HSE06 with spin–orbit coupling run on ZnTe/Zn0.625Cd0.25Mg0.125Se0.5Te0.5 heterojunction, (001) orientation, at the in-plane lattice constant of ZnTe finished: conduction band discontinuity ΔEc (positive if higher in the second layer) = -0.592 eV, valence band discontinuity ΔEv (positive if higher in the first layer) = 0.365 eV, calculated Eg(first layer) = 1.989 eV, calculated Eg(second layer) = 1.763 eV
r2SCAN+rVV10 with dielectric-dependent hybrid r2SCAN band edges run on BeTe(110) [F-43m] on top of ZnSnP2(110) [I-42d] (remark: not checked against measurements) finished: valence band discontinuity ΔEv (positive if higher in the film) = -0.01 eV, conduction band discontinuity ΔEc (positive if higher in the film) = 0.93 eV
r2SCAN+rVV10 run on Al(111) in contact with Mg-ended MgB2(0001) finished: reversible work per unit area to separate the interface into two free surfaces = 1.85 J/m2, effective work of adhesion min(W_sep, 2γ_metal) = 1.85 J/m2, interface spacing = 2.60 Å
dielectric-dependent PBE0 run on B2O3/WS2 monolayer (remark: a learned potential made the glass; this method failed its lab check) finished: calculated Eg of the dielectric = 10.383 eV
HSE06 with r2SCAN's spin-orbit shift run on In2Se3-oct on PdS2 finished: calculated Eg(bottom layer) = 2.214 eV, calculated Eg(top layer) = 1.504 eV
r2SCAN+rVV10 run on BaNbO3(100) [Pm-3m] covered by Sc3InN(100) [Pm-3m] finished: work per unit area to separate the interface into two free surfaces = 2.44 J/m2, minimum distance across the interface d_min = 2.14 Å, ΔΦ (film relative to the substrate) = 1.01 eV
r2SCAN run on crystalline CdW electrode on ZrO2, interfacial oxygen 7 nm⁻² (remark: a learned potential made the glass; this method failed its lab check) finished: effective work function (EWF) = 4.400 eV
r2SCAN run on Pt3Cu electrode on Al2O3 (remark: a learned potential made the glass) finished: separated-electrode WF = 5.000 eV, unrelaxed W_sep = 1.357 J/m2
r2SCAN with HSE06 band edges run on Sc5Sn3 in contact with AlGaAs2(001) (remark: this method failed its lab check) finished: φBn = 0.72 eV, φBp = 1.02 eV
r2SCAN+rVV10 run on HoNiSb(110) [F-43m] covered by HgIn(11-20) [R-3m] finished: minimum distance across the interface d_min = 2.55 Å, interface dipole potential = 0.38 eV
r2SCAN+rVV10 run on Te(10-10) [P3121] covered by NaCl(100) [Fm-3m] finished: work per unit area to separate the interface into two free surfaces = 0.18 J/m2, minimum distance across the interface d_min = 3.36 Å, interface dipole potential = -0.08 eV
r2SCAN run on CrB on O-terminated diamond(110) finished: interfacial energy γ = -0.53 J/m2
r2SCAN run on Pd5B2 in contact with GaN(0001) finished: interfacial energy γ = 1.27 J/m2
dielectric-dependent PBE0 run on Ba0.9Ta0.1O1.15/MoTe2 monolayer (remark: a learned potential made the glass; this method failed its lab check) finished: calculated Eg of the dielectric = 4.136 eV
r2SCAN+rVV10 run on FeCo(110) [Pm-3m] covered by HfO2(110) [Pca21] (remark: an idealized interface; this method failed its lab check) finished: high-frequency (clamped-ion) inverse interface capacitance = -0.4 m²/F, interface contribution to EOT (frozen ions) = -0.1 Å
r2SCAN with HSE06 band edges run on TaRh3 in contact with ZnO(000-1) (remark: this method failed its lab check) finished: φBn = -0.15 eV, φBp = 2.65 eV
HSE06 run on interstitial F at the Si0.75Ge0.25/Si(001) interface, 1.69×10¹⁴/cm² (remark: the alloy is an ordered stand-in) finished: segregation energy relative to bulk silicon = -0.04 eV, interfacial segregation energy relative to bulk Si0.75Ge0.25 = 0.00 eV, impurity energy in bulk Si0.75Ge0.25 relative to bulk silicon = -0.04 eV
r2SCAN+rVV10 with HSE06 band edges run on MoO2(100) [P42/mnm] deposited on K2Se(111) [Fm-3m] (remark: this method failed a lab check: a barrier's change between two metals on one substrate) finished: φBn = 2.54 eV, φBp = 0.42 eV
r2SCAN with HSE06 band edges run on Nb3Se4 in contact with SiGe(110) (remark: this method failed its lab check) finished: φBn = 0.45 eV, φBp = 0.58 eV
r2SCAN+rVV10 run on Si3N4(10-10) [P31c] covered by MoN(10-11) [P63mc] (remark: this method failed a lab check: work of separation) finished: work per unit area to separate the interface into two free surfaces = 2.80 J/m2
r2SCAN+rVV10 run on V2O5(001) [P21/m] covered by HoTe(100) [Fm-3m] finished: minimum distance across the interface d_min = 2.10 Å, interface dipole potential = -3.89 eV
r2SCAN with HSE06 band edges run on Er5Ga3 in contact with H-terminated diamond(110) (remark: this method failed its lab check; 4f levels left out) finished: φBn = 3.96 eV, φBp = 1.34 eV
HSE06 with spin–orbit coupling run on In0.3125Al0.6875N/In0.1875Al0.8125N on ZnO(0001) finished: conduction band discontinuity ΔEc (positive if higher in the second layer) = 0.519 eV, calculated Eg(first layer) = 2.947 eV, calculated Eg(second layer) = 3.665 eV
r2SCAN+rVV10 run on Co(0001) [P63/mmc] covered by Ca(OH)2(0001) [P-3m1] (remark: an idealized interface; this method failed its lab check) finished: inverse interfacial capacitance density in the static limit = -5.0 m²/F, additional equivalent oxide thickness (EOT) including ionic relaxation = -1.7 Å